{"formula": "CuInSn", "sg": "R-3m", "xc": "PET-OMat-S (machine-learned potential)", "elastic constant C44 [GPa]": 24.22, "Poisson's ratio (Hill average)": 0.331, "longitudinal speed of sound in a polycrystal [km/s]": 3.367, "transverse speed of sound in a polycrystal [km/s]": 1.691, "elastic Debye temperature [K]": 200.9}
{"formula": "Ba₅S₄Te", "sg": "I4/m", "xc": "PET-OMAD-S (machine-learned potential)", "elastic constant C44 [GPa]": 14.46, "highest zone-centre vibration of the computed cell [cm⁻¹]": 203.7, "Poisson's ratio (Hill average)": 0.265, "longitudinal speed of sound in a polycrystal [km/s]": 3.921, "transverse speed of sound in a polycrystal [km/s]": 2.216, "elastic Debye temperature [K]": 226.7}
{"formula": "Ta₂Ni₃", "sg": "P4/nmm", "xc": "MACE-MPA-0 (machine-learned potential)", "elastic constant C44 [GPa]": 90.73, "Poisson's ratio (Hill average)": 0.313, "longitudinal speed of sound in a polycrystal [km/s]": 4.651, "transverse speed of sound in a polycrystal [km/s]": 2.426, "elastic Debye temperature [K]": 336.7}
{"formula": "WZ aluminium arsenide", "xc": "PET-OMat-S (machine-learned potential)", "elastic constant C44 [GPa]": 34.45, "Poisson's ratio (Hill average)": 0.249, "longitudinal speed of sound in a polycrystal [km/s]": 5.800, "transverse speed of sound in a polycrystal [km/s]": 3.353, "elastic Debye temperature [K]": 386.6, "measured": "AlAs (F-43m): longitudinal speed of sound 5.7 km/s (approximate, derived from GaAs/AlAs superlattice line frequencies with elastic model, along growth axis, Raman folded acoustic phonons); AlAs (sphalerite, F-43m): Debye temperature 400 K; AlAs (zincblende, F-43m): Poisson's ratio 0.3"}
{"formula": "LiLaAg₂P₂", "sg": "P-3m1", "xc": "PET-OMAD-S (machine-learned potential)", "elastic constant C44 [GPa]": 21.60, "Poisson's ratio (Hill average)": 0.361, "longitudinal speed of sound in a polycrystal [km/s]": 4.107, "transverse speed of sound in a polycrystal [km/s]": 1.916, "elastic Debye temperature [K]": 244.7}
{"formula": "ZrTiGe", "sg": "I4/mmm", "xc": "PET-OMat-S (machine-learned potential)", "elastic constant C44 [GPa]": 81.34, "Poisson's ratio (Hill average)": 0.290}
{"formula": "Pt₅NiCu₄", "sg": "P4/mmm", "xc": "MACE-MPA-0 (machine-learned potential)", "elastic constant C44 [GPa]": 94.65, "Poisson's ratio (Hill average)": 0.334, "longitudinal speed of sound in a polycrystal [km/s]": 4.157, "transverse speed of sound in a polycrystal [km/s]": 2.077, "elastic Debye temperature [K]": 289.6}
{"formula": "wurtzite gallium monoarsenide", "sg": "P6₃mc", "xc": "PET-MAD-S 1.6 (machine-learned potential)", "elastic constant C44 [GPa]": 33.25, "Poisson's ratio (Hill average)": 0.238, "longitudinal speed of sound in a polycrystal [km/s]": 4.720, "transverse speed of sound in a polycrystal [km/s]": 2.766, "elastic Debye temperature [K]": 321.8, "measured": "GaAs (F-43m): longitudinal speed of sound 5.24 km/s, transverse speed of sound 3.35 km/s (single crystal, 300 K, piezoelectrically active shear mode); GaAs (sphalerite, F-43m): Poisson's ratio 0.29; GaAs (zincblende, F-43m): Debye temperature 344 K (300 K)"}
{"formula": "Hf₂Cu₂Ga", "sg": "P4/mbm", "xc": "MACE-MPA-0 (machine-learned potential)", "elastic constant C44 [GPa]": 54.46, "Poisson's ratio (Hill average)": 0.335, "longitudinal speed of sound in a polycrystal [km/s]": 3.943, "transverse speed of sound in a polycrystal [km/s]": 1.964, "elastic Debye temperature [K]": 256.3}
{"formula": "Hf₃Nb₂C₃N₂", "sg": "I4/mmm", "xc": "MACE-MPA-0 (machine-learned potential)", "elastic constant C44 [GPa]": 145.9, "Poisson's ratio (Hill average)": 0.248, "longitudinal speed of sound in a polycrystal [km/s]": 6.900, "transverse speed of sound in a polycrystal [km/s]": 3.995, "elastic Debye temperature [K]": 581.9}
{"formula": "SrCaSb", "sg": "I4/mmm", "xc": "DFT-PBEsol", "elastic constant C44 [GPa]": 22.41, "Poisson's ratio (Hill average)": 0.201, "longitudinal speed of sound in a polycrystal [km/s]": 4.072, "transverse speed of sound in a polycrystal [km/s]": 2.491, "elastic Debye temperature [K]": 254.4}
{"formula": "lithium orthophosphate", "sg": "I-42m", "xc": "DFT (LDA)", "elastic constant C44 [GPa]": 65.33, "Poisson's ratio (Hill average)": 0.276, "longitudinal speed of sound in a polycrystal [km/s]": 7.357, "transverse speed of sound in a polycrystal [km/s]": 4.093, "elastic Debye temperature [K]": 646.2}
{"formula": "BaSrPt₂Ga₂", "sg": "P-3m1", "xc": "PET-OMAD-S (machine-learned potential)", "elastic constant C44 [GPa]": 17.51, "Poisson's ratio (Hill average)": 0.374, "longitudinal speed of sound in a polycrystal [km/s]": 3.098, "transverse speed of sound in a polycrystal [km/s]": 1.390, "elastic Debye temperature [K]": 160.0}
{"formula": "Nb2Mo2O11", "sg": "R-3m", "xc": "MACE-MPA-0+D3(BJ) (machine-learned potential)", "elastic constant C44 [GPa]": 21.29, "Poisson's ratio (Hill average)": 0.266}
{"formula": "Fe₅Pt₃Pd₂", "sg": "P4/mmm", "xc": "MACE-MPA-0 (machine-learned potential)", "elastic constant C44 [GPa]": 100.4, "Poisson's ratio (Hill average)": 0.311, "longitudinal speed of sound in a polycrystal [km/s]": 4.795, "transverse speed of sound in a polycrystal [km/s]": 2.512, "elastic Debye temperature [K]": 346.5}
{"formula": "MnIr3", "sg": "P63/mmc", "xc": "SevenNet-0 (machine-learned potential)", "remark": "not the ground state", "elastic constant C44 [GPa]": 50.54, "Poisson's ratio (Hill average)": 0.378, "longitudinal speed of sound in a polycrystal [km/s]": 4.149, "transverse speed of sound in a polycrystal [km/s]": 1.839, "elastic Debye temperature [K]": 257.2}
{"formula": "Zn₂OSe", "sg": "I-42d", "xc": "SevenNet-l3i5 (machine-learned potential)", "elastic constant C44 [GPa]": 43.49, "Poisson's ratio (Hill average)": 0.356, "longitudinal speed of sound in a polycrystal [km/s]": 4.734, "transverse speed of sound in a polycrystal [km/s]": 2.240, "elastic Debye temperature [K]": 290.0}
{"formula": "HfTiCu", "sg": "P4/mmm", "xc": "PET-MAD-S 1.6 (machine-learned potential)", "elastic constant C44 [GPa]": 85.92, "Poisson's ratio (Hill average)": 0.291, "longitudinal speed of sound in a polycrystal [km/s]": 4.434, "transverse speed of sound in a polycrystal [km/s]": 2.406, "elastic Debye temperature [K]": 311.7}
{"formula": "BaMg₂Au", "sg": "R3m", "xc": "PET-OMAD-S (machine-learned potential)", "elastic constant C44 [GPa]": 10.46, "Poisson's ratio (Hill average)": 0.331, "longitudinal speed of sound in a polycrystal [km/s]": 2.848, "transverse speed of sound in a polycrystal [km/s]": 1.431, "elastic Debye temperature [K]": 155.5}
{"formula": "Cs₂PbCl₂Br₂", "sg": "I4/mmm", "xc": "PET-OMat-S (machine-learned potential)", "elastic constant C44 [GPa]": 3.86, "Poisson's ratio (Hill average)": 0.301, "longitudinal speed of sound in a polycrystal [km/s]": 2.449, "transverse speed of sound in a polycrystal [km/s]": 1.306, "elastic Debye temperature [K]": 123.9}
{"formula": "Y₂SiSe", "sg": "I4₁/amd", "xc": "MACE-MPA-0 (machine-learned potential)", "elastic constant C44 [GPa]": 28.54, "Poisson's ratio (Hill average)": 0.229, "longitudinal speed of sound in a polycrystal [km/s]": 5.135, "transverse speed of sound in a polycrystal [km/s]": 3.045, "elastic Debye temperature [K]": 344.2}
{"formula": "Cd₈TeSe₄S₃", "sg": "P3m1", "xc": "PET-OMAD-S+D3(BJ) (machine-learned potential)", "elastic constant C44 [GPa]": 12.25, "highest zone-centre vibration of the computed cell [cm⁻¹]": 288.6, "energy of mixing from Cd2SeS and Cd2TeSe in the P3m1 structure [meV/atom]": 0.981, "Poisson's ratio (Hill average)": 0.388, "longitudinal speed of sound in a polycrystal [km/s]": 3.673, "transverse speed of sound in a polycrystal [km/s]": 1.574}
{"formula": "Y₃Au₂Zn", "sg": "P4/mmm", "xc": "PET-OMAD-S (machine-learned potential)", "elastic constant C44 [GPa]": 39.45, "Poisson's ratio (Hill average)": 0.310, "longitudinal speed of sound in a polycrystal [km/s]": 3.667, "transverse speed of sound in a polycrystal [km/s]": 1.925, "elastic Debye temperature [K]": 228.1}
{"formula": "HfV₈Mo₂W", "sg": "P3m1", "xc": "PET-OMat-S (machine-learned potential)", "elastic constant C44 [GPa]": 58.31, "highest zone-centre vibration of the computed cell [cm⁻¹]": 387.8, "energy of mixing from HfV8W3 and HfV8Mo3 in the P3m1 structure [meV/atom]": -0.170, "Poisson's ratio (Hill average)": 0.349, "longitudinal speed of sound in a polycrystal [km/s]": 5.507, "transverse speed of sound in a polycrystal [km/s]": 2.650}
{"formula": "Pd₅Ni", "sg": "R32", "xc": "MACE-MPA-0 (machine-learned potential)", "elastic constant C44 [GPa]": 41.64, "Poisson's ratio (Hill average)": 0.358, "longitudinal speed of sound in a polycrystal [km/s]": 4.387, "transverse speed of sound in a polycrystal [km/s]": 2.063, "elastic Debye temperature [K]": 281.2}
{"formula": "MgZn₂HgTe₄", "sg": "I-4", "xc": "MACE-MPA-0+D3(BJ) (machine-learned potential)", "elastic constant C44 [GPa]": 23.50, "highest zone-centre vibration of the computed cell [cm⁻¹]": 244.8, "Poisson's ratio (Hill average)": 0.348, "longitudinal speed of sound in a polycrystal [km/s]": 3.401, "transverse speed of sound in a polycrystal [km/s]": 1.643, "elastic Debye temperature [K]": 174.4}
{"formula": "La3Rh2In3", "sg": "P-62m", "xc": "PET-OMat-S (machine-learned potential)", "elastic constant C44 [GPa]": 24.73, "Poisson's ratio (Hill average)": 0.383, "longitudinal speed of sound in a polycrystal [km/s]": 3.248, "transverse speed of sound in a polycrystal [km/s]": 1.417, "elastic Debye temperature [K]": 160.7}
{"formula": "Mn2FePdNi2", "sg": "P4mm", "xc": "SevenNet-0 (machine-learned potential)", "remark": "doubtful: it relaxed to a cell whose proportions differ from the given one's by over 8%", "elastic constant C44 [GPa]": 79.80, "Poisson's ratio (Hill average)": 0.319, "longitudinal speed of sound in a polycrystal [km/s]": 5.170, "transverse speed of sound in a polycrystal [km/s]": 2.664, "elastic Debye temperature [K]": 380.3}
{"formula": "MgTiIrPt", "sg": "I-4m2", "xc": "SevenNet-l3i5 (machine-learned potential)", "elastic constant C44 [GPa]": 76.42, "Poisson's ratio (Hill average)": 0.393, "longitudinal speed of sound in a polycrystal [km/s]": 4.463, "transverse speed of sound in a polycrystal [km/s]": 1.875, "elastic Debye temperature [K]": 254.1}
{"formula": "MnNi₃Ga₂", "sg": "P-3m1", "xc": "PET-OMat-S (machine-learned potential)", "elastic constant C44 [GPa]": 36.45, "Poisson's ratio (Hill average)": 0.387, "longitudinal speed of sound in a polycrystal [km/s]": 4.868, "transverse speed of sound in a polycrystal [km/s]": 2.091, "elastic Debye temperature [K]": 305.1}
{"formula": "BaLaAsSe", "sg": "R3m", "xc": "DFT-PBEsol", "elastic constant C44 [GPa]": 39.49, "Poisson's ratio (Hill average)": 0.257, "longitudinal speed of sound in a polycrystal [km/s]": 4.059, "transverse speed of sound in a polycrystal [km/s]": 2.322, "elastic Debye temperature [K]": 242.6}
{"formula": "Mg₂Cu₃P", "sg": "P6₃/mmc", "xc": "PET-OMat-S (machine-learned potential)", "elastic constant C44 [GPa]": 40.23, "Poisson's ratio (Hill average)": 0.298, "longitudinal speed of sound in a polycrystal [km/s]": 5.429, "transverse speed of sound in a polycrystal [km/s]": 2.913, "elastic Debye temperature [K]": 399.2}